First-principles data

Calculations on the (001) surface of wolframite-type FeVO4 (space group P2/c) (9.5 Å film) with PBEsol (remark: not the ground state) yield an ionization energy of 6.14 eV.
Calculations on VK$_{2}$Br$_{6}$ (111) (space group Fm-3m, No. 225) (11.7 Å slab) with PBEsol yield an electron work function of 5.44 eV.
Calculations on Mo$_{4}$WNb$_{2}$Ta (space group P2/m, No. 10) with r2SCAN yield a calculated E$_{gap}$ of 0.00 eV.
Calculations on Zr2TiGaC (space group Cmcm) with TM (remark: doubtful: it includes the strain energy of another functional's geometry) yield an excess enthalpy over a mechanical mixture of Cmcm Ti$_{3}$GaC and Cmcm Zr$_{3}$GaC of 46.51 meV atom⁻¹.
With r2SCAN, we obtain for substitutional palladium on the copper site (site 2 of 4) in Cu$_{4}$Ca$_{3}$Sr (space group P3m1, No. 156) (1/16 substitution) a ΔE$_{sub}$ of -1.08 eV.
With rev-vdW-DF2, we obtain for PtSbSe (001) (space group P2$_{1}$3, No. 198) (12.7 Å slab) a DOS near E$_{F}$ (about ±0.2 eV) of 0.272 states/eV per atom.
Calculations on Pt2Pd7 (space group P-62m) with HSE06 yield a DOS near E$_{F}$ (about ±0.2 eV) of 1.335 states/eV per atom.
Calculations on MgSr$_{8}$Ba$_{2}$ (space group C2/m, No. 12) with r2SCAN yield a DOS near E$_{F}$ (about ±0.4 eV) of 1.354 states/eV per atom.